DFT results

Formula	Symmetry	Method	Remark	Highest-frequency Γ mode without LO–TO splitting [cm^-1]
ScCoAl5	P4/mmm	r2SCAN	without LO-TO splitting	393